DFT results

* SrCuTeF (P4/nmm), -1.2% uniaxial strain along [100]: r²SCAN+SOC cell volume per atom 21 Å3/atom
* VGe2 (I4/mmm): BEEF-vdW cell volume per atom 15 Å3/atom